Relaxed structures from a DFT study of Ge on In's site at the P core of the 90° Shockley partial in InP (F-43m)

They can include metastable forms and reference structures, such as a clean host or a free molecule. Learned potentials proposed many of the starting structures, and made any amorphous part.

The defect in the dipole's cell (GeIn287P288, charge +1), relaxed in r2SCAN:
576
Lattice="20.4103 -20.5032 0.021 22.9027 20.5032 -0.0398 0 0 16.707" pbc="T T T"
P 11.43 -10.663 0.022
P 21.13 -7.44 0.002
P 28.303 -7.264 0.001
In 8.949 -6.361 0.016
In 23.553 -6.444 -0.001
In 30.707 -6.431 0.023
P 23.677 -3.878 -0.005
P 30.781 -3.865 0.01
P 37.691 -3.932 -0.001
P 8.85 -3.807 0.014
In 3.962 -2.977 0.006
In 18.929 -2.996 -0.003
P 19.368 -0.467 -0.009
In 1.105 0.421 0.002
In 8.182 0.406 0.033
P 22.074 2.984 -0.011
P 36.893 2.954 -0.007
In 17.378 3.894 -0.006
In 24.49 3.865 -0.013
P 17.442 6.438 0.004
P 24.602 6.419 -0.006
P 31.889 6.364 0.039
In 19.833 7.278 -0.005
In 27.021 7.268 0
In 34.311 7.257 -0.007
P 12.642 9.789 -0.014
P 19.841 9.83 0.003
P 27.057 9.829 -0.006
In 15.039 10.621 0.031
In 22.236 10.692 -0.01
In 29.476 10.689 0.007
P 22.182 13.25 -0.015
P 29.44 13.251 -0.015
In 17.39 14.022 -0.004
In 24.586 14.106 -0.021
In 19.636 17.49 -0.032
P 3.531 -0.437 0.065
In 31.869 3.784 0.112
P 15.003 13.171 0.087
In 14.543 0.594 0.195
In 33.185 -3.087 0.287
P 33.932 -0.615 0.9
In 12.053 0.596 1.463
P 36.006 -0.626 1.739
P 22.206 -10.626 1.949
P 12.752 -3.714 1.928
In 12.669 -6.289 2.03
P 30.053 -0.496 2.007
In 25.391 0.444 1.989
In 40.844 0.446 2.038
P 11.424 3.04 2.012
In 6.757 3.893 2.031
In 13.787 3.94 2.046
In 9.068 7.279 2.029
In 23.223 17.509 2.05
P 22.837 20.058 2.047
P 17.621 -17.505 2.089
In 20.033 -16.661 2.095
P 19.907 -14.099 2.101
P 27.083 -14.061 2.068
In 15.04 -13.26 2.098
In 22.296 -13.235 2.054
P 15.082 -10.68 2.075
P 29.442 -10.681 2.079
In 31.857 -9.901 2.09
In 10.222 -9.757 2.115
In 17.506 -9.803 2.101
In 24.67 -9.803 2.05
P 31.842 -7.363 2.093
P 17.51 -7.25 2.096
P 24.722 -7.26 2.094
P 10.232 -7.171 2.102
In 19.94 -6.451 2.099
In 27.13 -6.416 2.085
P 20.113 -3.89 2.076
P 27.225 -3.861 2.077
P 5.221 -3.812 2.106
In 36.514 -3.141 2.101
In 22.527 -2.977 2.078
In 29.624 -3.036 2.094
In 7.644 -2.91 2.141
In 15.275 -2.923 2.059
P 15.905 -0.44 2.117
P 22.951 -0.439 2.054
In 4.78 0.432 2.132
In 18.281 0.417 2.106
P 4.389 2.983 2.072
P 18.509 2.973 2.082
P 25.712 2.99 2.061
In 35.549 3.727 2.079
In 28.165 3.827 2.071
In 20.9 3.85 2.082
P 35.519 6.326 2.066
P 21.006 6.407 2.085
P 28.247 6.394 2.081
P 13.839 6.474 2.082
In 30.68 7.244 2.131
In 16.246 7.258 2.093
In 23.406 7.279 2.084
P 16.242 9.804 2.116
P 23.438 9.839 2.082
P 30.713 9.826 2.095
In 18.634 10.658 2.094
In 25.848 10.699 2.081
P 18.583 13.211 2.094
P 25.811 13.261 2.071
In 20.969 14.083 2.076
In 28.227 14.13 2.077
P 20.835 16.64 2.057
In 34.225 -6.542 2.222
P 33.039 2.888 2.249
P 7.234 -0.371 2.252
P 34.165 -4.002 2.409
In 32.356 0.419 2.651
P 12.319 -0.416 3.855
In 28.834 0.433 4.038
In 37.081 0.424 3.991
P 13.863 -7.18 4.149
In 11.642 -2.879 4.089
P 26.449 -0.436 4.13
P 39.56 -0.439 4.055
P 14.922 2.972 4.12
P 36.847 2.969 4.15
P 7.873 3.108 4.143
In 39.284 3.834 4.132
In 10.265 3.939 4.111
P 10.254 6.482 4.12
P 24.436 16.649 4.142
In 19.636 17.522 4.133
P 21.225 -17.516 4.182
In 23.617 -16.639 4.172
P 16.272 -14.108 4.182
P 23.487 -14.069 4.156
In 18.688 -13.257 4.189
In 25.895 -13.248 4.165
P 11.442 -10.674 4.187
P 18.675 -10.696 4.184
P 25.809 -10.694 4.15
In 28.223 -9.871 4.156
In 13.857 -9.763 4.161
In 21.065 -9.814 4.153
P 21.148 -7.269 4.182
P 28.243 -7.33 4.174
In 30.659 -6.595 4.187
In 16.306 -6.358 4.191
In 23.552 -6.391 4.182
In 9.029 -6.231 4.194
P 30.638 -4.07 4.166
P 37.701 -3.906 4.203
P 16.436 -3.801 4.186
P 23.69 -3.842 4.169
P 9.065 -3.625 4.199
In 3.937 -2.988 4.185
In 18.909 -2.99 4.165
In 26.096 -2.979 4.165
P 19.371 -0.458 4.225
P 3.535 -0.444 4.174
In 1.132 0.433 4.151
In 14.715 0.402 4.194
In 21.796 0.43 4.173
P 22.091 2.981 4.162
P 29.361 2.952 4.182
In 17.313 3.824 4.162
In 24.507 3.856 4.153
P 17.408 6.383 4.181
P 24.619 6.419 4.164
P 31.886 6.356 4.241
In 19.803 7.245 4.173
In 34.316 7.242 4.162
In 12.653 7.286 4.17
In 27.037 7.284 4.165
P 12.635 9.826 4.177
P 19.826 9.802 4.178
P 27.084 9.853 4.164
In 15.047 10.608 4.213
In 22.222 10.675 4.171
In 29.506 10.737 4.174
P 22.173 13.233 4.164
P 29.51 13.319 4.159
In 17.392 14.039 4.188
In 24.575 14.093 4.158
In 31.854 3.777 4.331
P 15.024 13.149 4.264
In 8.358 0.589 4.381
In 32.926 -3.127 4.487
P 32.254 -0.636 5.127
In 10.843 0.591 5.652
P 30.176 -0.63 5.949
P 36.119 -0.505 6.136
In 40.815 0.427 6.146
P 22.267 -10.688 6.24
In 29.586 -3.123 6.24
In 25.363 0.465 6.247
P 4.37 3.002 6.25
P 11.428 3.04 6.176
In 20.893 3.835 6.247
In 13.82 3.855 6.224
In 28.133 3.86 6.244
P 13.831 6.412 6.241
In 9.058 7.278 6.218
P 25.803 13.244 6.244
In 20.97 14.09 6.248
In 28.217 14.109 6.241
P 20.831 16.651 6.225
In 23.219 17.521 6.227
P 22.846 20.073 6.192
P 17.595 -17.521 6.262
In 20.012 -16.668 6.268
P 19.898 -14.108 6.273
P 27.069 -14.058 6.27
In 15.068 -13.224 6.27
In 22.302 -13.248 6.266
P 15.056 -10.657 6.256
P 29.424 -10.678 6.251
In 31.837 -9.881 6.285
In 10.228 -9.762 6.276
In 17.475 -9.811 6.272
In 24.667 -9.824 6.256
P 17.531 -7.255 6.257
P 24.709 -7.273 6.266
P 31.839 -7.34 6.299
P 10.233 -7.176 6.277
In 19.95 -6.402 6.271
In 27.112 -6.444 6.267
In 12.671 -6.296 6.263
P 20.11 -3.852 6.255
P 27.192 -3.893 6.263
P 5.2 -3.841 6.264
P 12.744 -3.713 6.268
In 36.504 -3.054 6.275
In 22.531 -2.971 6.26
In 7.61 -2.915 6.265
In 15.25 -2.91 6.299
P 6.986 -0.425 6.314
P 22.958 -0.437 6.262
In 4.618 0.437 6.293
In 18.128 0.417 6.301
P 18.489 2.963 6.251
P 25.694 3.007 6.253
In 35.636 3.844 6.279
In 6.75 3.893 6.255
P 21.003 6.396 6.257
P 28.238 6.419 6.262
P 35.556 6.405 6.254
In 16.23 7.237 6.272
In 23.405 7.266 6.251
In 30.668 7.272 6.305
P 16.236 9.788 6.3
P 23.436 9.826 6.256
P 30.712 9.845 6.268
In 18.63 10.642 6.267
In 25.847 10.684 6.253
P 18.59 13.195 6.266
In 34.233 -6.535 6.367
P 15.664 -0.378 6.415
P 33.218 2.94 6.431
P 34.187 -3.99 6.485
In 33.843 0.464 6.823
P 10.57 -0.433 8.028
In 29.133 0.44 8.192
In 37.357 0.399 8.169
In 25.887 -13.199 8.346
P 25.857 -10.649 8.349
In 28.266 -9.819 8.346
P 13.895 -7.228 8.328
P 16.487 -3.841 8.345
P 23.698 -3.834 8.349
In 26.105 -2.953 8.343
In 11.271 -2.9 8.259
P 19.37 -0.457 8.345
P 39.742 -0.458 8.279
P 26.647 -0.428 8.261
In 21.771 0.443 8.33
P 36.874 2.933 8.346
P 7.923 2.989 8.322
P 22.076 2.989 8.343
P 29.394 2.98 8.311
P 15.003 3.103 8.334
In 39.286 3.848 8.324
In 10.287 3.896 8.274
In 17.383 3.886 8.348
In 24.492 3.868 8.34
P 10.243 6.445 8.3
P 24.604 6.422 8.347
In 12.648 7.247 8.325
In 19.834 7.276 8.349
In 34.307 7.255 8.347
P 12.629 9.79 8.339
P 27.061 9.831 8.348
In 22.237 10.692 8.344
P 22.183 13.25 8.338
P 29.443 13.251 8.339
In 17.387 14.019 8.35
In 24.587 14.107 8.332
P 24.455 16.665 8.315
In 19.635 17.488 8.322
P 21.213 -17.521 8.357
In 23.607 -16.652 8.361
P 16.275 -14.095 8.361
P 23.5 -14.089 8.357
In 18.692 -13.243 8.36
P 11.421 -10.665 8.376
P 18.677 -10.681 8.358
In 13.843 -9.797 8.352
In 21.087 -9.824 8.356
P 21.143 -7.266 8.356
P 28.301 -7.265 8.354
In 8.952 -6.362 8.369
In 16.331 -6.391 8.35
In 23.549 -6.391 8.353
In 30.702 -6.432 8.376
P 30.781 -3.865 8.363
P 37.688 -3.935 8.352
P 8.852 -3.807 8.368
In 3.963 -2.97 8.359
In 18.93 -2.986 8.35
P 3.532 -0.429 8.418
In 1.104 0.425 8.355
In 8.18 0.412 8.387
P 17.445 6.431 8.357
P 31.885 6.363 8.392
In 27.024 7.27 8.353
P 19.841 9.828 8.357
In 15.029 10.618 8.385
In 29.482 10.689 8.361
P 15 13.168 8.441
In 14.547 0.591 8.548
In 31.868 3.784 8.466
In 33.184 -3.09 8.641
P 33.931 -0.618 9.256
In 12.055 0.596 9.813
P 36.003 -0.632 10.096
P 12.756 -3.716 10.282
In 25.392 0.45 10.344
P 17.619 -17.51 10.441
In 20.028 -16.654 10.445
P 19.909 -14.098 10.442
P 27.069 -14.052 10.423
In 15.026 -13.268 10.449
In 22.31 -13.238 10.447
P 15.039 -10.688 10.448
P 29.423 -10.678 10.438
In 31.841 -9.903 10.445
In 17.459 -9.821 10.44
In 24.676 -9.816 10.444
P 31.839 -7.364 10.447
P 24.723 -7.263 10.436
In 19.94 -6.402 10.436
In 27.123 -6.416 10.437
In 12.672 -6.293 10.383
P 27.229 -3.86 10.428
In 22.525 -2.962 10.43
In 29.626 -3.036 10.448
In 15.281 -2.925 10.412
P 30.053 -0.496 10.36
P 22.951 -0.426 10.412
In 40.843 0.443 10.392
P 4.379 2.996 10.431
P 11.423 3.04 10.362
P 18.512 2.968 10.439
P 25.713 2.996 10.416
In 35.542 3.721 10.433
In 20.902 3.849 10.438
In 28.167 3.83 10.426
In 6.748 3.901 10.386
In 13.787 3.94 10.397
P 35.507 6.319 10.422
P 21.008 6.406 10.44
P 28.248 6.396 10.436
P 13.838 6.474 10.432
In 9.057 7.283 10.384
In 16.246 7.255 10.444
In 23.407 7.28 10.438
P 23.439 9.839 10.435
In 18.632 10.657 10.445
In 25.85 10.7 10.434
P 18.582 13.21 10.447
P 25.812 13.261 10.425
In 20.969 14.082 10.429
In 28.228 14.131 10.429
P 20.835 16.64 10.411
In 23.222 17.51 10.402
P 22.837 20.058 10.4
P 22.276 -10.679 10.469
In 10.226 -9.758 10.474
P 17.518 -7.258 10.452
P 10.234 -7.172 10.457
P 5.221 -3.811 10.458
P 20.104 -3.848 10.45
In 36.512 -3.147 10.456
In 7.643 -2.908 10.493
P 15.908 -0.442 10.472
In 4.777 0.443 10.487
In 18.285 0.41 10.467
In 30.681 7.245 10.487
P 16.24 9.802 10.466
P 30.717 9.826 10.452
In 34.222 -6.546 10.576
P 7.23 -0.368 10.604
P 33.034 2.885 10.604
P 34.162 -4.006 10.763
In 32.355 0.417 11.006
P 12.318 -0.416 12.206
In 37.081 0.425 12.345
In 11.641 -2.879 12.439
P 39.56 -0.439 12.41
In 28.834 0.433 12.391
P 21.225 -17.516 12.532
In 23.617 -16.639 12.548
P 16.272 -14.107 12.531
In 18.689 -13.257 12.522
In 25.895 -13.248 12.531
P 18.675 -10.695 12.525
In 28.223 -9.871 12.534
In 13.857 -9.763 12.537
P 21.148 -7.269 12.52
P 28.243 -7.331 12.527
P 13.863 -7.181 12.507
In 30.659 -6.595 12.541
In 16.306 -6.358 12.528
In 23.552 -6.391 12.514
In 9.029 -6.23 12.546
P 30.638 -4.071 12.522
P 16.436 -3.801 12.546
P 23.69 -3.842 12.518
In 3.936 -2.988 12.537
In 18.909 -2.99 12.544
In 26.096 -2.979 12.512
P 3.534 -0.444 12.527
P 26.449 -0.435 12.483
In 1.132 0.433 12.503
In 14.715 0.402 12.546
In 21.796 0.43 12.534
P 14.922 2.973 12.471
P 22.091 2.981 12.521
P 29.361 2.952 12.537
P 36.847 2.97 12.502
P 7.873 3.108 12.492
In 17.313 3.824 12.516
In 39.285 3.834 12.481
In 10.266 3.938 12.461
In 24.507 3.856 12.509
P 17.409 6.383 12.532
P 24.619 6.419 12.519
P 10.254 6.481 12.469
In 19.803 7.246 12.526
In 34.316 7.242 12.52
In 12.653 7.286 12.52
In 27.037 7.284 12.52
P 12.635 9.826 12.525
P 19.826 9.802 12.529
P 27.084 9.853 12.518
In 22.222 10.675 12.523
In 29.506 10.737 12.529
P 22.173 13.233 12.517
P 29.51 13.319 12.512
In 17.392 14.04 12.542
In 24.575 14.093 12.51
P 24.436 16.649 12.495
In 19.635 17.523 12.487
P 23.486 -14.069 12.555
P 11.442 -10.674 12.556
P 25.81 -10.694 12.551
In 21.065 -9.813 12.553
P 37.7 -3.906 12.559
P 9.064 -3.625 12.551
P 19.371 -0.458 12.597
P 31.886 6.357 12.599
In 15.047 10.608 12.563
P 15.024 13.149 12.617
In 8.358 0.589 12.732
In 31.854 3.778 12.687
In 32.926 -3.128 12.842
P 32.254 -0.636 13.482
In 10.843 0.59 14.003
P 30.174 -0.63 14.303
P 36.123 -0.498 14.494
In 40.815 0.43 14.501
P 11.43 3.039 14.526
P 22.846 20.074 14.545
P 17.598 -17.515 14.614
In 20.016 -16.674 14.619
P 19.896 -14.108 14.615
P 27.083 -14.067 14.624
In 15.081 -13.217 14.622
P 29.444 -10.682 14.611
P 15.098 -10.65 14.628
In 31.852 -9.879 14.64
In 10.224 -9.761 14.636
In 17.522 -9.794 14.611
In 24.661 -9.811 14.649
P 24.708 -7.27 14.607
P 10.231 -7.174 14.632
P 17.523 -7.248 14.612
In 19.95 -6.449 14.608
In 27.118 -6.444 14.618
In 12.667 -6.292 14.616
P 20.12 -3.894 14.629
P 27.188 -3.895 14.613
P 5.2 -3.842 14.616
P 12.74 -3.711 14.621
In 29.584 -3.123 14.594
In 22.532 -2.985 14.612
In 36.506 -3.049 14.631
In 7.611 -2.917 14.617
P 22.958 -0.45 14.62
In 4.62 0.425 14.648
In 25.362 0.459 14.602
P 4.38 2.988 14.609
P 18.486 2.968 14.609
P 25.693 3.002 14.609
In 20.891 3.836 14.603
In 35.642 3.85 14.633
In 6.758 3.884 14.609
In 13.821 3.856 14.575
In 28.132 3.858 14.599
P 13.833 6.413 14.591
P 21.001 6.397 14.612
P 28.237 6.417 14.617
P 35.568 6.412 14.61
In 16.23 7.24 14.623
In 9.07 7.273 14.572
In 23.404 7.266 14.605
P 16.238 9.79 14.65
P 23.434 9.826 14.609
P 30.709 9.844 14.624
In 18.632 10.643 14.619
In 25.845 10.684 14.606
P 18.591 13.196 14.62
P 25.802 13.244 14.597
In 20.97 14.091 14.602
In 28.216 14.108 14.594
P 20.831 16.652 14.579
In 23.22 17.521 14.58
In 22.288 -13.245 14.659
P 31.842 -7.339 14.653
In 34.236 -6.532 14.721
In 15.244 -2.908 14.652
P 6.989 -0.429 14.666
In 18.122 0.423 14.662
In 30.667 7.271 14.661
P 22.198 -10.633 14.759
P 34.19 -3.987 14.839
P 15.659 -0.375 14.77
P 33.224 2.944 14.786
In 33.844 0.466 15.175
P 10.572 -0.432 16.381
In 29.127 0.434 16.546
In 37.362 0.414 16.523
In 11.267 -2.898 16.613
P 39.743 -0.455 16.633
P 26.64 -0.445 16.615
In 10.293 3.892 16.627
P 21.215 -17.523 16.71
In 23.614 -16.67 16.715
P 16.313 -14.055 16.715
P 23.519 -14.101 16.71
In 18.746 -13.231 16.714
In 25.907 -13.211 16.699
P 25.879 -10.66 16.702
P 18.844 -10.618 16.711
In 13.853 -9.792 16.706
Ge 21.095 -9.826 16.709
In 28.288 -9.817 16.699
P 13.891 -7.225 16.681
In 16.322 -6.383 16.703
P 16.482 -3.837 16.699
In 26.091 -2.976 16.696
In 21.769 0.437 16.683
P 7.931 2.983 16.676
P 29.393 2.976 16.665
P 15.001 3.105 16.688
In 39.307 3.874 16.678
P 10.254 6.44 16.654
In 12.657 7.246 16.679
P 24.453 16.663 16.668
